DFT results

ordered Sc0.5Al0.5N(11-20) surface [P3m1], 10.0 Å film by hybrid DFT (HSE06) → ionization potential 4.9 eV
In2AlN3(010) surface [Imm2], 5.1 Å film by DFT (PBE) → electron affinity 4.4 eV
Nb3SbO10 [Cm] by SevenNet-0 (machine-learned potential) → bulk modulus 90 GPa
ordered Ca3Sn0.5Ge0.5O [Fm-3m] by PBEsol+D3 → bulk modulus 64 GPa
Ga3Nb3N8 [Pm], Sn substituting for Ga (site 2 of 3), 1 in 6 by MACE-MPA-0 (machine-learned potential) → substitution energy 1.2 eV
In2Ga4P3Sb3 [Pmm2], neutral In-on-Ga antisite defect (InGa) (next to 4 P), 24-atom cell, from the pure elements by DFT (r2SCAN) → defect formation energy 0.0 eV
InAl2P2As [P3m1], neutral As vacancy, 24-atom cell by PBEsol+D3(BJ) (remark: doubtful: the moment doesn't fit the electron count, so bands are partly filled on this k-mesh) → net spin moment of the cell 0.778 μB, largest spin moment on one atom 0.055 μB
TiSnS2Se2 [P2/m], Nb incorporated on the Sn sublattice (NbSn), 1 in 4 by PBE+D3(BJ) → lattice constant a 5.735 Å, lattice constant b 3.613 Å, lattice constant c 6.226 Å, mean distance from the doped site to its 6 nearest neighbours 2.504 Å, change in volume per atom -2.089 %